Calculations on Al(N(CH3)2)2Cl* on γ-TiAl(110) with Al termination with rev-vdW-DF2 yield a zero-point energy change on adsorption of 0.05 eV, a net Bader charge on the adsorbate of -1.07 e, a work function change on adsorption (one adsorbate per 1.37 nm²) of -0.29 eV and a highest harmonic wavenumber of the adsorbate of 3010 cm-1.
With rev-vdW-DF2, we obtain for cyclo[C(C(CH2)(CH3))CHCHC(CH3)CHCH] adsorbed on Ru(10-15) a zero-point energy change on adsorption of -0.04 eV, a net Bader charge on the adsorbate of -0.40 e, a work function change on adsorption (one adsorbate per 1.69 nm²) of -0.64 eV and a highest harmonic wavenumber of the adsorbate of 3090 cm-1.
Calculations on MoI3* on the Si-terminated hexagonal MoSi2(10-11) surface with rev-vdW-DF2 (remark: the surface itself rearranges; some starts fell apart, so it may be short-lived) yield a zero-point energy change on adsorption of 0.03 eV, a net Bader charge on the adsorbate of -0.72 e, a work function change on adsorption (one adsorbate per 1.07 nm²) of -0.16 eV and a highest harmonic wavenumber of the adsorbate of 245 cm-1.
Calculations on the HI adsorbate on the Ni/Si-terminated NiSi(111) facet with rev-vdW-DF2 (remark: some starts fell apart, so it may be short-lived) yield a zero-point energy change on adsorption of 0.03 eV, a net Bader charge on the adsorbate of 0.04 e, a work function change on adsorption (one adsorbate per 1.16 nm²) of -0.35 eV and a highest harmonic wavenumber of the adsorbate of 2087 cm-1.
Calculations on cyclo[C(CH2CH3)CH2CH2CH2CH2CH] adsorbed on Mo(321) with rev-vdW-DF2 yield a zero-point energy change on adsorption of -0.07 eV, a net Bader charge on the adsorbate of -0.62 e, a work function change on adsorption (one adsorbate per 1.11 nm²) of -0.81 eV and a highest harmonic wavenumber of the adsorbate of 2987 cm-1.
With rev-vdW-DF2, we obtain for Cl adatom on Co(0001) a zero-point energy change on adsorption of 0.03 eV, a net Bader charge on the adsorbate of -0.50 e, a work function change on adsorption (one adsorbate per 0.85 nm²) of -0.04 eV and a highest harmonic wavenumber of the adsorbate of 235 cm-1.
Calculations on cyclo[CH(CH3)CH2CH2CH2CH2] adsorbed on Sc/Si-terminated ScSi(010) (axes c < a < b) with rev-vdW-DF2 yield a zero-point energy change on adsorption of 0.02 eV, a net Bader charge on the adsorbate of -0.16 e, a work function change on adsorption (one adsorbate per 1.16 nm²) of -0.41 eV and a highest harmonic wavenumber of the adsorbate of 3004 cm-1.
Calculations on the CFCOH adsorbate on Rh(211) with rev-vdW-DF2 yield a zero-point energy change on adsorption of 0.06 eV, a net Bader charge on the adsorbate of -0.35 e, a work function change on adsorption (one adsorbate per 1.07 nm²) of 0.13 eV and a highest harmonic wavenumber of the adsorbate of 3536 cm-1.
With rev-vdW-DF2, we obtain for cyclo[CH(CH2CH3)CH2CH2CH2CH2] adsorbed on Ir(211) a zero-point energy change on adsorption of -0.12 eV, a net Bader charge on the adsorbate of 0.13 e, a work function change on adsorption (one adsorbate per 1.09 nm²) of -1.02 eV and a highest harmonic wavenumber of the adsorbate of 3028 cm-1.
With rev-vdW-DF2, we obtain for the (CH3)3CNH2 adsorbate on the N/Ti-terminated TiN(100) facet a zero-point energy change on adsorption of 0.05 eV, a net Bader charge on the adsorbate of -0.01 e, a work function change on adsorption (one adsorbate per 1.07 nm²) of -0.68 eV and a highest harmonic wavenumber of the adsorbate of 3376 cm-1.
With rev-vdW-DF2, we obtain for the SiI2 adsorbate on the Co/Si-terminated CoSi(100) facet (remark: some starts fell apart, so it may be short-lived) a zero-point energy change on adsorption of 0.03 eV, a net Bader charge on the adsorbate of -0.07 e, a work function change on adsorption (one adsorbate per 1.17 nm²) of 0.04 eV and a highest harmonic wavenumber of the adsorbate of 311 cm-1.
With rev-vdW-DF2, we obtain for CH3CH2CH3 adsorbed on RhSi(011) (MnP type, b < a < c setting) with Si termination a zero-point energy change on adsorption of -0.01 eV, a net Bader charge on the adsorbate of -0.02 e, a work function change on adsorption (one adsorbate per 1.58 nm²) of -0.13 eV and a highest harmonic wavenumber of the adsorbate of 2996 cm-1.
Calculations on CoCp(CO)2 adsorbed on Al/Co-terminated CoAl(110) with rev-vdW-DF2 (remark: the program warned about an electronic state) yield a zero-point energy change on adsorption of -0.02 eV, a net Bader charge on the adsorbate of -0.93 e, a work function change on adsorption (one adsorbate per 1.6 nm²) of -0.30 eV and a highest harmonic wavenumber of the adsorbate of 3163 cm-1.
Calculations on the HN(CH3)2 adsorbate on (021)-oriented C49 TiSi2 terminated by its Si plane (lattice constants a < c < b) with rev-vdW-DF2 yield a zero-point energy change on adsorption of 0.08 eV, a net Bader charge on the adsorbate of 0.01 e, a work function change on adsorption (one adsorbate per 1.36 nm²) of -0.99 eV and a highest harmonic wavenumber of the adsorbate of 3289 cm-1.
With rev-vdW-DF2, we obtain for the RhCl(CO)2 adsorbate on the Al/Rh-terminated RhAl(110) facet (remark: some starts fell apart, so it may be short-lived) a zero-point energy change on adsorption of -0.01 eV, a net Bader charge on the adsorbate of -1.27 e, a work function change on adsorption (one adsorbate per 1.01 nm²) of 0.39 eV and a highest harmonic wavenumber of the adsorbate of 1814 cm-1.
With rev-vdW-DF2, we obtain for the CH3CH(CH3)OH adsorbate on Cu(111) a zero-point energy change on adsorption of 0.02 eV, a net Bader charge on the adsorbate of -0.01 e, a work function change on adsorption (one adsorbate per 0.9 nm²) of -0.87 eV and a highest harmonic wavenumber of the adsorbate of 3554 cm-1.
Calculations on SiCl2 adsorbed on the (111) facet of CoSi2 with Si as the terminating layer with rev-vdW-DF2 yield a zero-point energy change on adsorption of 0.05 eV, a net Bader charge on the adsorbate of 0.01 e, a work function change on adsorption (one adsorbate per 1.12 nm²) of 0.10 eV and a highest harmonic wavenumber of the adsorbate of 524 cm-1.
Calculations on SiCl2F2 adsorbed on Ni-terminated δ-Ni2Si(100) (axes b < a < c) with rev-vdW-DF2 yield a zero-point energy change on adsorption of 0.02 eV, a net Bader charge on the adsorbate of 0.00 e, a work function change on adsorption (one adsorbate per 1.05 nm²) of -0.58 eV and a highest harmonic wavenumber of the adsorbate of 959 cm-1.
With rev-vdW-DF2, we obtain for the CH2CO adsorbate on Ni(111) a zero-point energy change on adsorption of 0.04 eV, a net Bader charge on the adsorbate of -0.56 e, a work function change on adsorption (one adsorbate per 0.85 nm²) of -0.18 eV and a highest harmonic wavenumber of the adsorbate of 3007 cm-1.
Calculations on Al(CH3)ClI adsorbed on Al-terminated Al3Ta(110) with rev-vdW-DF2 yield a zero-point energy change on adsorption of 0 eV, a net Bader charge on the adsorbate of -0.85 e, a work function change on adsorption (one adsorbate per 1.4 nm²) of 0.34 eV and a highest harmonic wavenumber of the adsorbate of 3002 cm-1.
With rev-vdW-DF2, we obtain for Zr(N(CH3)2)4 adsorbed on Si-terminated ZrSi2(021) (axes c < a < b) a zero-point energy change on adsorption of 0.16 eV, a net Bader charge on the adsorbate of -0.52 e, a work function change on adsorption (one adsorbate per 1.53 nm²) of -1.34 eV and a highest harmonic wavenumber of the adsorbate of 3020 cm-1.
Calculations on the Al(CH3)Cl2 adsorbate on the Al/Ni-terminated NiAl(110) facet with rev-vdW-DF2 yield a zero-point energy change on adsorption of 0.01 eV, a net Bader charge on the adsorbate of -0.26 e, a work function change on adsorption (one adsorbate per 0.94 nm²) of 0.17 eV and a highest harmonic wavenumber of the adsorbate of 3007 cm-1.
With rev-vdW-DF2, we obtain for cyclo[CH2CH2CH2CH2CH2] adsorbed on Ru/Si-terminated CsCl-type RuSi(110) a zero-point energy change on adsorption of -0.04 eV, a net Bader charge on the adsorbate of 0.00 e, a work function change on adsorption (one adsorbate per 0.97 nm²) of -0.64 eV and a highest harmonic wavenumber of the adsorbate of 2997 cm-1.
With rev-vdW-DF2, we obtain for SiH3OC(CH3)(CHC(CH3)(O)) adsorbed on the silicon-terminated (011) surface of PtSi (indexed with b < a < c) (remark: a lower, chelated state may have been missed) a zero-point energy change on adsorption of 0 eV, a net Bader charge on the adsorbate of -1.31 e, a work function change on adsorption (one adsorbate per 1.58 nm²) of -0.31 eV and a highest harmonic wavenumber of the adsorbate of 3081 cm-1.
Calculations on SiF4 adsorbed on Si-terminated NiSi2(111) with rev-vdW-DF2 yield a zero-point energy change on adsorption of 0.02 eV, a net Bader charge on the adsorbate of -0.05 e, a work function change on adsorption (one adsorbate per 1.15 nm²) of 0.00 eV and a highest harmonic wavenumber of the adsorbate of 982 cm-1.
With rev-vdW-DF2, we obtain for adsorbed atomic I on Si-terminated Mo3Si(110) a zero-point energy change on adsorption of 0.01 eV, a net Bader charge on the adsorbate of -0.37 e, a work function change on adsorption (one adsorbate per 1.35 nm²) of 0.13 eV and a highest harmonic wavenumber of the adsorbate of 106 cm-1.
Calculations on the AlI adsorbate on the Al/Sc-terminated Al3Sc(111) facet with rev-vdW-DF2 yield a zero-point energy change on adsorption of 0.04 eV, a net Bader charge on the adsorbate of -0.17 e, a work function change on adsorption (one adsorbate per 1.16 nm²) of 0.44 eV and a highest harmonic wavenumber of the adsorbate of 390 cm-1.
With rev-vdW-DF2, we obtain for SiClF3 adsorbed on the (10-12) facet of TaSi2 with Si as the terminating layer a zero-point energy change on adsorption of 0.02 eV, a net Bader charge on the adsorbate of -0.05 e, a work function change on adsorption (one adsorbate per 1.53 nm²) of -0.02 eV and a highest harmonic wavenumber of the adsorbate of 960 cm-1.
With rev-vdW-DF2, we obtain for the CH3Cl adsorbate on the Al/Ir-terminated IrAl(110) facet a zero-point energy change on adsorption of 0.03 eV, a net Bader charge on the adsorbate of 0.05 e, a work function change on adsorption (one adsorbate per 1.02 nm²) of -0.81 eV and a highest harmonic wavenumber of the adsorbate of 3084 cm-1.
Calculations on surface-bound Al(CH3)Cl2 on aluminum-terminated θ-CuAl2(001) with rev-vdW-DF2 yield a zero-point energy change on adsorption of 0.01 eV, a work function change on adsorption (one adsorbate per 1.46 nm²) of 0.22 eV and a highest harmonic wavenumber of the adsorbate of 3012 cm-1.
Calculations on CO2 adsorbed on W(110) with rev-vdW-DF2 yield a zero-point energy change on adsorption of -0.02 eV, a net Bader charge on the adsorbate of -1.46 e, a work function change on adsorption (one adsorbate per 1.14 nm²) of 0.24 eV and a highest harmonic wavenumber of the adsorbate of 1194 cm-1.
With rev-vdW-DF2, we obtain for Al(N(CH3)2)Cl2 adsorbed on Al-terminated RuAl(100) a zero-point energy change on adsorption of 0.04 eV, a net Bader charge on the adsorbate of -0.46 e, a work function change on adsorption (one adsorbate per 1.07 nm²) of 0.36 eV and a highest harmonic wavenumber of the adsorbate of 3019 cm-1.